{"formula": "TiNbCo4Al2", "sg": "Pmm2", "case": "uniaxial [001] strain of +2%, laterally clamped", "xc": "RPBE", "density of states N(E) averaged over approximately E_F ± 0.2 eV [states/eV per atom]": 0.966}
{"formula": "Ta3Nb2C5", "sg": "C2/m", "xc": "GGA-PBEsol", "density of states N(E) averaged over approximately E_F ± 0.2 eV [states/eV per atom]": 0.330}
{"formula": "Ge3Sn", "sg": "C2/m", "xc": "GGA-PBE", "density of states N(E) averaged over approximately E_F ± 0.2 eV [states/eV per atom]": 0.052}
{"formula": "HfV2C2Si", "sg": "P3m1", "case": "-1.2% biaxial strain parallel to (0001)", "xc": "GGA-PBE", "density of states N(E) averaged over approximately E_F ± 0.2 eV [states/eV per atom]": 0.674, "E_strained − E_unstrained [meV/atom]": 3.738, "mean biaxial stress (tension positive) [GPa]": -3.379}
{"formula": "W2SiGe3", "sg": "Cm", "xc": "GGA-PBEsol", "density of states N(E) averaged over approximately E_F ± 0.2 eV [states/eV per atom]": 0.511}
{"formula": "WNbCN", "sg": "R3m", "case": "on the lattice of TaNbCN", "xc": "GGA-PBE", "density of states N(E) averaged over approximately E_F ± 0.2 eV [states/eV per atom]": 0.357, "Fermi-surface average of v_F [10⁵ m/s]": 6.033}
{"formula": "VNbC2", "sg": "P-6m2", "case": "on the lattice of TaNbC2", "xc": "GGA-PBEsol", "density of states N(E) averaged over approximately E_F ± 0.2 eV [states/eV per atom]": 0.311}
{"formula": "Ti3V2CN4", "sg": "R-3m", "case": "+2.4% strain applied along the [11-20] axis", "xc": "GGA-PBE", "density of states N(E) averaged over approximately E_F ± 0.2 eV [states/eV per atom]": 0.498}
{"formula": "MoNbN2", "sg": "P-6m2", "case": "+2.25% shear strain between [0001] and [11-20]", "xc": "GGA-PBE", "density of states N(E) averaged over approximately E_F ± 0.2 eV [states/eV per atom]": 0.471, "Fermi-surface average of v_F [10⁵ m/s]": 3.805, "E_strained − E_unstrained [meV/atom]": 1.550, "shear stress component [GPa]": 2.196}
{"formula": "LiCuSn2", "sg": "P-3m1", "xc": "LAK", "density of states N(E) averaged over approximately E_F ± 0.2 eV [states/eV per atom]": 0.320, "Fermi-surface average of v_F [10⁵ m/s]": 9.751}
{"formula": "CrB-type calcium monosilicide", "xc": "GGA-PBE", "density of states N(E) averaged over approximately E_F ± 0.2 eV [states/eV per atom]": 0.450}
{"formula": "IrSi2", "sg": "Fm-3m", "case": "+2.4% uniaxial strain along [001]", "xc": "optB88-vdW", "density of states N(E) averaged over approximately E_F ± 0.2 eV [states/eV per atom]": 0.375, "Fermi-surface average of v_F [10⁵ m/s]": 7.371, "E_strained − E_unstrained [meV/atom]": 0.880, "tension-positive uniaxial stress [GPa]": 0.843}